DFT results

Q: What does revPBE give for CSiO4 in P21 (remark: doubtful)?
A: The hole effective mass (harmonic mean over directions) is 2.696 m_e.